DFT results

crystal, space group, system, method, result
Ge3S2Se3Te, P3m1, in the unit cell of Hf3S2Se3Te, rVV10, avg. NN distance rNN 2.675 angstrom; average Ge-site bond length (6 nearest neighbors) 2.715 angstrom
aluminum antimonide, P6_3/mmc, "(0001) in-plane biaxial strain of +2%, no out-of-plane cell relaxation", DFT (PBEsol), avg. NN distance rNN 2.885 angstrom; distance from antimony to the closest atom in its first coordination shell 2.885 angstrom; maximum first-shell Sb–neighbour separation r_max 2.885 angstrom
PbHg2ZnTe4 (lead mercury zinc telluride), R3m, in the unit cell of CdHg2ZnTe4, DFT (r2SCAN), avg. NN distance rNN 2.742 angstrom; average Pb-site bond length (4 nearest neighbors) 3.051 angstrom
TaWSe2Te2, P3m1, "+1% biaxial strain in the (0001) plane, other dimensions held", r²SCAN+rVV10, avg. NN distance rNN 2.638 angstrom; distance from selenium to the closest atom in its first coordination shell 2.572 angstrom; maximum first-shell Se–neighbour separation r_max 2.585 angstrom